Formula	Symmetry	Functional	Remark	Bulk-to-shear modulus ratio	Longitudinal acoustic velocity [km/s]	Transverse acoustic velocity [km/s]	Debye velocity [km/s]	TD [K]	Minimum lattice thermal conductivity [W m-1 K-1]
Y3Mg3Pt2Au	#189	r²SCAN	metallic, and in good metals electrons carry most of the heat	3.85	3.84	1.68	1.90	203	0.52
PdVSe4	Cm	r²SCAN+rVV10	-	2.22	3.13	1.66	1.86	199	0.47
La2Ni3AuSi4	P-4m2	r²SCAN	metallic, and in good metals electrons carry most of the heat	1.88	5.43	3.03	3.37	392	0.97
ScHf2Ni9	P4/mmm	r²SCAN	metallic, and in good metals electrons carry most of the heat	2.02	5.47	2.99	3.33	427	1.2
MoPd4Cu	Pmmm	r²SCAN	metallic, and in good metals electrons carry most of the heat	3.77	4.94	2.19	2.47	302	0.88
Ba3Au4P2	C2/m	r²SCAN+rVV10	metallic, and in good metals electrons carry most of the heat	2.04	3.46	1.88	2.10	211	0.46
Cs2CeCl6	#164	r²SCAN+rVV10	-	1.91	2.90	1.61	1.79	169	0.34
Ta2VS6	C2/m	r²SCAN+rVV10	-	1.54	3.50	2.07	2.29	251	0.58
MgMn3Te4	#115	r²SCAN+rVV10	-	3.44	3.53	1.61	1.82	172	0.38
Nb2Cr3Si	#194	r²SCAN	metallic, and in good metals electrons carry most of the heat	1.88	7.40	4.13	4.60	572	1.5
SrBiMnSbO6	#7	r²SCAN+U	-	2.09	5.14	2.78	3.10	389	1.1
PCl5	#12	r²SCAN+rVV10	-	3.13	3.07	1.45	1.64	167	0.39
HoGaO3	#62	r²SCAN	-	2.14	6.22	3.34	3.73	501	1.5
Cs2MoS4	#62	r²SCAN+rVV10	-	1.86	2.87	1.61	1.79	167	0.33
ScAgAl2	#62	r²SCAN	metallic, and in good metals electrons carry most of the heat	1.58	6.04	3.54	3.92	446	1.1
Co2PdS4	Fd-3m	r²SCAN	metallic, and in good metals electrons carry most of the heat	4.47	5.57	2.31	2.62	313	0.91
ZrTi2Pd4As4	Pm	r²SCAN	metallic, and in good metals electrons carry most of the heat	2.51	5.11	2.61	2.92	337	0.86
Cu2In2O5	#33	r²SCAN	-	2.50	5.74	2.93	3.28	428	1.2
Ba2Au2Bi	#71	r²SCAN+rVV10	metallic, and in good metals electrons carry most of the heat	2.47	2.70	1.38	1.55	147	0.31
MgRh4	#87	r²SCAN	metallic, and in good metals electrons carry most of the heat	1.91	5.80	3.22	3.59	442	1.2
Ba4Al5	#194	r²SCAN	metallic, and in good metals electrons carry most of the heat	1.31	3.88	2.39	2.63	247	0.48
CrSbTe	#198	r²SCAN	-	1.42	4.33	2.61	2.89	295	0.63
HfZrGe2	#26	r²SCAN	metallic, and in good metals electrons carry most of the heat	1.82	5.00	2.82	3.13	353	0.85
La2ZnPtO6	#148	r²SCAN	-	2.94	5.42	2.62	2.95	378	1.1